Computed values

Crystal	Symmetry	System	Method	Remark	Result
adsorbed AlH(CH3)2 on NiAl(110) (mixed Al/Ni termination, CO precoverage 8.5 nm⁻²)	-	periodic surface cell of 0.94 square nanometres	RPBE//rev-vdW-DF2	the same calculation in rev-vdW-DF2 missed its lab check on clean surfaces; it binds differently on the clean surface	shift in adsorption energy vs. the clean surface (positive if weaker) 1.51 eV
gaseous Ti(NEtMe)4⁺	-	doublet, cation of: tetrakis(ethylmethylamido)titanium	ωB97X-D3(BJ)	-	shortest centre–ligand Ti–N bond distance 1.851 angstrom; maximum centre-to-ligand Ti–N distance 2.124 angstrom; θ_min(N–Ti–N) 104 deg; largest N–Ti–N bond angle 113 deg
the aqueous cleavage of the Si-N bond of Si(NH2)3-N(SiH3)2 (a cluster model of silicon nitride) by H3PO4	-	3 further explicit waters, etchant at 1 mol/L, associative path	LC-ωPBE-D3(BJ)/SMD//B3LYP-D4	this method missed its lab check	Gibbs energy ΔG at 25 °C of the third intermediate (an adduct) referenced to infinitely separated reactants -37.2 kJ/mol; Gibbs energy of the fourth transition state relative to the separated reactants (Si-O forms and H transfer, 25 °C) -20.1 kJ/mol; ΔG(separated reactants → adduct Int4) at 25 °C -112.0 kJ/mol; Gibbs free energy change from the isolated reactants to the fifth transition state, which involves 2 hydrogen transfers, at 25 °C -46.4 kJ/mol; Gibbs free energy of the fifth intermediate (adduct) relative to the separated reactants at 25 °C -61.3 kJ/mol; ΔG(isolated reactants → TS6) at 25 °C with the Si-N bond breaking in TS6 -45.8 kJ/mol
amorphous SiO2 with 1.4 free OH per nm²	-	reaction Si* + 2 B(CH3)3(g) → [2 B in Si's place, with 2 CH3 adsorbed]* + Si(CH3)4(g) at a top Si atom (originally bonded to 4 O), in-plane supercell area: 1.45 nm2	r2SCAN+rVV10	not checked against measurements; a state may be metastable; one patch of a glass that a learned potential made; the site is in a strained three-membered ring; the surface is metastable, as it has a lower form	reaction energy for the conversion step -2.44 eV
shorted BaTiO3-based FeCAP (P4mm phase, (001) orientation) with V(001) electrodes	-	film: 17 cation layers, termination: TiO2, electrodes: V (bcc) strained to the film, model: abrupt single-domain	r2SCAN+rVV10	not checked against measurements; the electrode is strained by up to 5.9%; carriers spilled into the film in r2SCAN+rVV10, so barriers and fields reflect a pinned band edge, not the interface	zero-field polarization along the film normal for the mid-film geometry 31.4 μC cm⁻²; mid-film electric displacement 31.1 μC cm⁻²
SiCl4 adsorbed on the Si-terminated TiSi(210) surface (b < c < a)	-	-	rev-vdW-DF2	-	adsorption zero-point energy difference, adsorbed minus free state 0.02 eV; net Bader charge of the adsorbate -0.10 e; ΔΦ upon adsorption (1 adsorbate per 0.97 nm²) -0.41 eV; wavenumber of the stiffest harmonic adsorbate mode 591 cm-1
CH3N(CH2)CH2C(CH2)O* + O* -> CH2N(CH2)CH2C(CH2)O* + OH* on Cu (111)	-	-	rev-vdW-DF2	-	C-H bond length in the transition state (breaking bond) 1.41 angstrom; d_TS(H-O), forming bond 1.18 angstrom; rigid-slab imaginary frequency at the first-order saddle point, given as a positive number 1202 cm-1; net charge on the adsorbate at the saddle point (Bader partitioning) -1.09 e; ZPVE correction to the forward barrier height -0.17 eV
reduced-density amorphous InGaZnO4 (ρ = 4.75 g cm⁻³)	-	O atom (bonded to 1 In and 2 Ga at 1.83 to 2.10 Å) (the lower in coupling of 2 such), sample 6, generated by quenching, no defect introduced	HSE06 on r2SCAN geometries	such values missed their lab check; a learned potential made the glass	¹⁷O quadrupolar coupling constant C_Q 4.87 MHz
wurtzite Al0.75Sc0.25N with Si on 6.25% of the cation sites and compensating vacancies on 2.08% of the cation sites	-	(0001) film at -3% biaxial strain, one quasi-random Al32Sc12Si3N48 cell	r2SCAN+rVV10	-	effective coordination number of Al 3.9; mean Al bond length 1.874 angstrom; effective coordination number of Sc 4.0; mean Sc bond length 2.049 angstrom; effective coordination number of Si 3.9; mean Si bond length 1.755 angstrom
the gas-phase dissociation CoOBr⁻ → CoBr + O⁻	-	-	ωB97M-V//ωB97X-D3(BJ)	not checked against measurements; unsure, as CCSD(T) disagrees	reaction energy for dissociation at 0 K 5.30 eV
amorphous In-Ga-Zn oxide (In:Ga:Zn = 5:1:6)	-	O atom (bonded to 2 In and 2 Zn; 3.75 Å from the defect) at an O vacancy (charge +2; the missing O was bonded to 2 In and 2 Zn; nearest metals Zn at 2.0 Å, Zn at 2.4 Å, In at 2.4 Å, In at 2.7 Å and Zn at 3.0 Å)	LAK on r2SCAN geometries	such values missed their lab check; a learned potential made the glass	¹⁷O quadrupolar coupling constant C_Q 2.69 MHz
chlorine-modified NiSi(010) (initially bare, 14.2 adsorbed Cl/nm², Pnma indexing with b as the smallest lattice constant)	-	reaction 1/2 Cl2(g) → Cl(surface), in-plane supercell area: 1.13 nm2	RPBE//r2SCAN+rVV10	not checked against measurements; a rebuilt layer, which a real surface needn't reach; the starting surface has a lower form	mean energy of reaction for building up this coverage from zero -1.33 eV; average ΔE of reaction over the coverage range from 10.6 per nm² to the present coverage -1.09 eV
hydroxylated monoclinic HfO2(-111), with 2.3 terminal OH and 2.3 bridging OH per nm²	-	C atom (bonded to H and 2 C) of intact adsorbed acetylacetone (enol), coverage 0.76 per nm²	r2SCAN ΔSCF on r2SCAN+rVV10 geometries	its lab check passed, but had no case like this; at best metastable, as a reacted form is lower; a bond of the surface opens	carbon 1s ionisation energy referred to the adsorbate-free surface's vacuum level after calibration against a single measured line 288.81 eV
tetragonal perovskite barium titanate	-	Ge atom occupying a Ti lattice site	HSE06	the perfect host is probably unstable at 0 K; this charge state isn't settled	nearest-neighbour Ge–O distance, charge state -2 1.98 angstrom; magnitude of the Ge displacement from its lattice site for defect charge -2 0.13 angstrom
splitting of the Si–Si linkage in Si(SiH3)F2-SiH3 (a molecular model of silicon) by the combined action of two HF in water	-	associative alternative to the most favorable pathway found, 1 M etchant as a preformed complex, 3 added explicit waters	r2SCAN-D4/SMD//B3LYP-D4	this method missed its lab check; the vibrations don't confirm a saddle	effective activation Gibbs energy at 25 °C (maximum rise above the lowest preceding minimum, reactants included) 84.8 kJ/mol
atomic iodine overlayer on the Si/Ti-terminated (131) surface of C54-phase TiSi2 (a < b < c setting)	-	periodic surface cell of 1.11 square nanometres	harmonic free energies on optB88-vdW//rev-vdW-DF2	not checked against measurements; rough, and ignores reactions	equilibrium θ under I2 (10 Pa, 200 °C) 5.4 per nm²; equilibrium θ under I2 (10 Pa, 300 °C) 5.4 per nm²; equilibrium θ under I2 (10 Pa, 400 °C) 5.4 per nm²
gas-phase reaction Ti(NH2)(OMe)3 → Ti(OMe)3 + NH2	-	-	a collision-limit estimate on ωB97M(2)//PBE0-D3(BJ)	not checked against measurements	upper-limit estimate of log10(k_∞ / s⁻¹) at T = 200 °C -17.4; upper-limit estimate of log10(k_∞ / s⁻¹) at T = 300 °C -10.9; upper-limit estimate of log10(k_∞ / s⁻¹) at T = 400 °C -6.4
MoOBr2 adsorbate on Mo5Si3(110), Si-terminated	-	-	r2SCAN+rVV10//rev-vdW-DF2	the same calculation in rev-vdW-DF2 missed its lab check on binding energies	harmonic Gibbs free energy of adsorption at 10 Pa and 200 °C -2.86 eV; harmonic Gibbs free energy of adsorption at 10 Pa and 300 °C -2.54 eV; harmonic Gibbs free energy of adsorption at 10 Pa and 400 °C -2.23 eV
3-layer stack of H-MoTe2 in AbA BcB CbC stacking	-	site letters run upward through the stack, cations lowercase and anions uppercase	rev-vdW-DF2 with spin-orbit coupling	not checked against measurements	valence band maximum at the K point with respect to the top-surface vacuum level -4.960 eV; layer-projected weight of the valence band maximum (VBM) on layer 1 from the bottom 0.00 %; layer-projected weight of the valence band maximum (VBM) on layer 2 from the bottom 8 %; layer-projected weight of the valence band maximum (VBM) on layer 3 from the bottom 92 %; conduction band edge E_c at 0.60 of the Γ–K distance from the zone center, relative to the vacuum level on the upper side -4.124 eV; CBM weight on layer 1 from the bottom 31 %
hexagonal CaHg3	P63/mmc	geometry optimized at the r²SCAN level	r2SCAN+SOC	-	(ρ₀λ)_a, constant mean free path 15.4 ×10⁻¹⁶ Ω m²; (ρ₀λ)_c, constant mean free path 15.3 ×10⁻¹⁶ Ω m²; ρ×λ figure of merit (constant mean free path, from the isotropic average of the conductivity tensor) 15.3 ×10⁻¹⁶ Ω m²
fluorinated bixbyite In2O3(111), with 3.4 F per nm²	-	reaction In* + F* + Al(CH3)3(g) → In(CH3)* + AlF(CH3)2(g) at a top In atom (originally bonded to 3 O and 3 F), 1.78 nm² cell	HSE06-D3(BJ)//r2SCAN+rVV10	not checked against measurements; a state may be metastable	reaction energy ΔE for taking up the ligand -0.19 eV
rutile TiO2 codoped with 2 In_Ti and 2 Cl_O per 8 f.u.	-	lowest arrangement found, stress-free, space group Imma, the ideal rutile cell's axes a ≤ b, single domain at 0 K and fixed strain	PBEsol	the same calculation in r2SCAN+rVV10 missed its lab check; undoped rutile TiO2 comes out much too soft	dielectric constant along b between fields of ±1 MV/cm 128; induced polarisation along the b axis at 1 MV/cm 11.23 μC cm⁻²; stored energy density at 1 MV/cm along the b axis 4.60 J/cm³
a-InGaO (In:Ga = 1:5)	-	Ga atom (bonded to 4 O; 2.43 Å from the defect) at interstitial H (charge +1; as a hydroxyl; nearest metals Ga at 2.4 Å, Ga at 2.6 Å, In at 2.7 Å, Ga at 2.9 Å and Ga at 3.6 Å)	r2SCAN	not checked against measurements; a learned potential made the glass; without the cell's charged background, about 0.2 eV higher per unit of positive charge; with the core hole its sign may differ	initial-state Ga 1s core-level binding energy shift relative to the Ga average in the defect-free film -0.08 eV; initial-state Ga 1s core-level binding energy shift relative to the same atom in the defect-free structure 0.18 eV
the gas-phase dissociation Hf(vinyl)(OMe)3⁻ → Hf(vinyl)(OMe)2⁻ + OCH3	-	-	ωB97M-V//ωB97X-D3(BJ)	not checked against measurements; the ion is at best metastable	reaction energy for dissociation at 0 K 4.38 eV